DFT (LDA) run on In3AlP3As (No. 8) finished: volume per atom = 24.5 Å3/atom
DFT-PBE run on InAlN2(110) surface (No. 122), 10.0 Å film finished: VBM depth below vacuum = 5.30 eV
PET-MAD-S 1.6 (machine-learned potential) run on Ga4Sb3P (No. 215) finished: volume per atom = 26.5 Å3/atom
DFT (LDA) run on KCl (muriate of potash), (001)-oriented surface, 12.4 Å film finished: VBM depth below vacuum = 6.42 eV; vs experiment: KCl (Fm-3m): ionisation energy 8.72 eV (photoelectric threshold)
DFT-PBE run on cubic gallium mononitride(110) surface, 9.6 Å film finished: surface energy γ = 1.70 J/m²
PET-OMat-S (machine-learned potential) run on Na6ZnSe3S (No. 186) finished: elastic constant C44 = 12.09 GPa, maximum phonon frequency at Γ (simulation cell) = 266.1 1/cm, Na6ZnSe4–Na6ZnS4 mixing energy (P63mc endmembers as reference) = 1.871 meV atom⁻¹, Poisson's ratio (Voigt–Reuss–Hill average) = 0.312, longitudinal wave velocity of the polycrystalline aggregate = 3.778 km s⁻¹, speed of sound (shear waves, polycrystal) = 1.976 km s⁻¹
DFT (LDA) run on InGa2Sb3(100) surface (No. 119), 8.8 Å film (remark: doubtful: it includes the strain energy of another functional's geometry) finished: surface energy γ = 0.61 J/m²
DFT-PBEsol run on TiTaCN (No. 160), P dopant on a C site (P_C), 1 in 7 finished: substitution energy = 2.10 eV
PW91 run on rock-salt TiN (Fm-3m), neutral Ti vacancy, 32-atom cell finished: density of states within about 0.4 eV of the Fermi energy = 0.413 states/eV per atom
DFT-PBEsol run on Zr2GaBi(010) surface (No. 38), 5.9 Å film finished: average nearest-neighbor distance = 2.793 Å, film thickness (nucleus to nucleus) = 4.492 Å, shortest interatomic distance = 2.702 Å
DFT-PBE run on Fe2PtNi9 (Cmmm) finished: magnetization M = 0.95 Bohr magnetons per atom
DFT-r2SCAN run on Ti4NiAl11 (No. 99), Si dopant on an Al site (Si_Al) (site 3 of 7), 9.09% Si finished: density of states within about 0.4 eV of the Fermi energy = 0.431 states/eV per atom, spin polarization ratio near the Fermi energy = -4.89 %, net magnetic moment of the simulation cell (spin only) = 0.562 Bohr magnetons, largest local magnetic moment (spin contribution) = 0.276 Bohr magnetons
HSE06@PBE run on GeSb2Se4, Te dopant on a Se site (Te_Se) (site 4 of 4) in a sheet, 1 in 16 (remark: doubtful: the step to a band edge, which was taken from another method's bands, may not hold here) finished: VBM depth below vacuum = 4.96 eV
MACE-MPA-0 (machine-learned potential) run on Ti (titanium) (No. 191), neutral O interstitial (O_i), 36-atom cell, from the pure elements finished: formation enthalpy = -5.88 eV
PBE+D3 run on Ba2Si3Ge (Imm2) (remark: doubtful: it includes the strain energy of another functional's geometry) finished: enthalpy of formation = -0.37 eV per atom
r2SCAN+rVV10 run on Sb2S3 (antimony(III) sulfide) (No. 166) (remark: doubtful: it includes the strain energy of another functional's geometry) finished: enthalpy of formation = -0.30 eV per atom; vs experiment: Sb2S3 (orange): formation enthalpy -147.3 kJ/mol
rev-vdW-DF2 run on WMoSeTe3 (No. 156), Br dopant on a Te site (Br_Te) (site 1 of 3), 1 in 12 finished: lattice constant a = 3.459 Å, unit cell dimension c = 13.89 Å, mean dopant-site bond length (CN = 3) = 2.636 Å, ΔV_atom/V_atom = -0.386 %
DFT-PBE run on PdNiGeSi(010) surface (No. 11), 3.4 Å film (remark: doubtful: it includes the strain energy of another functional's geometry) finished: surface energy γ = 1.09 J/m²
DFT-PBEsol run on Sn3SiC4 (No. 215), neutral C vacancy (V_C), 32-atom cell finished: mean radial displacement of the defect's first coordination shell (positive outward) = -0.050 Å, largest displacement of a host atom = 0.135 Å
HSE06@PBE run on wurtzite SiGe (P63mc), (10-10) surface, 16.9 Å film, hydrogen-capped finished: E_vac − E_CBM = 3.39 eV
DFT-PBEsol run on B4N3P(010) surface (No. 8), 6.5 Å film finished: calculated direct gap E_g,dir = 0.874 eV
PBE+D3(BJ) run on CuSnO2 (No. 99) finished: volume per atom = 15.1 Å3/atom
MACE-MPA-0 (machine-learned potential) run on Ga2PAs(100) surface (No. 31), 3.9 Å film finished: surface energy γ = 0.59 J/m²
PBE+D3(BJ) run on Mo4S5Se3 (No. 156), Fe dopant on a Mo site (Fe_Mo) (site 1 of 4), 1 in 12 finished: net magnetic moment of the simulation cell (spin only) = 1.998 Bohr magnetons, largest local magnetic moment (spin contribution) = 1.310 Bohr magnetons